Calculated properties

BaAu$_2$O$_4$ (I4$_1$/a, no. 88); rSCAN; average electron effective mass: 1.91 m0